Simulation summary

Task: estimate the DFT (r2SCAN) result for orthorhombic Ti2SnO6 in Pbcn.
Answer: magnetic moment 0.00 μB/atom

Task: estimate the r2SCAN+rVV10 result for hexagonal Pd2Ge in P-62m.
Answer: magnetic moment 0.00 μB/atom